{"formula": "Li2NbOsO6", "sg": "R3", "xc": "PBE", "energy of formation [eV/atom]": -1.9}
{"formula": "Ag3Mg", "sg": "Pm-3m, no. 221", "case": "using the MgPd3 cell parameters", "xc": "WC", "density of states within about 0.2 eV of the Fermi level [states/eV per atom]": 0.263, "mean Fermi velocity [10⁵ m/s]": 12.05}
{"formula": "CuCo", "sg": "R-3m, no. 166", "xc": "LDA", "net moment [μB/atom]": 0.8}
{"formula": "Ti2CN", "sg": "P4/mmm", "case": "+2% uniaxial strain along [100]", "xc": "PBE", "volume [Å³/atom]": 10}
{"formula": "Ge2Bi2Te5", "sg": "R3m", "xc": "rev-vdW-DF2", "lattice constant a [Å]": 4.288, "lattice constant c [Å]": 53.99, "density [g/cm³]": 6.962, "mean distance to the nearest neighbour [Å]": 2.990, "shortest distance from Ge to its first shell of neighbours [Å]": 2.848, "longest distance from Ge to its first shell of neighbours [Å]": 2.857, "observed": "Ge2Bi2Te5 (trigonal, P-3m1): density 7.244 g/cm³ (from X-ray cell)"}
{"formula": "ZnMnO2", "sg": "P3m1, no. 156", "case": "+1.5% (0001) biaxial strain", "xc": "PBE", "density of states within about 0.2 eV of the Fermi level [states/eV per atom]": 0.099, "spin polarisation near the Fermi level [%]": 78.46, "largest spin moment on one atom [μB]": 4.511}
{"formula": "Cd2SSe", "sg": "P3m1", "case": "+0.75% uniaxial strain along [0001]", "xc": "PBE", "energy relative to the unstrained cell [meV/atom]": 0.230, "uniaxial stress, positive in tension [GPa]": 0.457}
{"formula": "ordered W0.2Mo0.8C", "sg": "Amm2, no. 38", "case": "-1.6% (001) biaxial strain", "xc": "MACE-MPA-0 (machine-learned potential)", "energy relative to the unstrained cell [meV/atom]": 12.55, "mean in-plane stress, positive in tension [GPa]": -12.37}
{"formula": "Al4Ga2NAs5", "sg": "P3m1, no. 156", "xc": "PET-OMAD-S (machine-learned potential)", "shear modulus (Hill average) [GPa]": 23.15, "Young's modulus (Hill average) [GPa]": 63.06, "elastic constant C11 [GPa]": 102.1, "elastic constant C12 [GPa]": 81.26, "elastic constant C13 [GPa]": 39.99, "elastic constant C33 [GPa]": 158.2}
{"formula": "tetragonal perovskite TiPbO3", "xc": "GLLB-SC", "computed band gap [eV]": 3.1}
{"formula": "ordered MoS1.5Se0.5", "sg": "P2_1/m, no. 11", "case": "+1.2% (001) biaxial strain", "xc": "PET-OMat-S+D3(BJ) (machine-learned potential)", "volume [Å³/atom]": 18}
{"formula": "AlB3N4", "sg": "Pm, no. 6", "case": "-1% uniaxial deformation along [100]", "xc": "rev-vdW-DF2", "longest distance from Al to its first shell of neighbours [Å]": 1.953, "mean transverse strain [%]": 0.114}
{"formula": "Ga2S2Te", "sg": "I4_1md, no. 109", "xc": "PBEsol", "energy of formation [eV/atom]": -0.6}
{"formula": "AlYN2", "sg": "P3m1, no. 156", "xc": "PBE", "hole mass (harmonic mean over directions) [m_e]": 1.923}
{"formula": "BAl2N3", "sg": "P3m1, no. 156", "xc": "PBEsol", "elastic constant C33 [GPa]": 583.9, "elastic constant C44 [GPa]": 106.8, "Poisson's ratio (Hill average)": 0.292, "Vickers hardness (empirical estimate) [GPa]": 16.87, "longitudinal speed of sound in a polycrystal [km/s]": 10.75, "transverse speed of sound in a polycrystal [km/s]": 5.827}
{"formula": "Ni2Co2GeSi3", "sg": "Pm, no. 6", "case": "(001) in-plane biaxial strain of -1.5%, no out-of-plane cell relaxation", "xc": "PBE", "density of states within about 0.2 eV of the Fermi level [states/eV per atom]": 0.368, "energy relative to the unstrained cell [meV/atom]": 7.659, "mean in-plane stress, positive in tension [GPa]": -6.610}